When Mg2Cd2HgTe5 (Imm2, No. 44) is calculated with HSE06, the calculated direct band gap is 1.800 eV.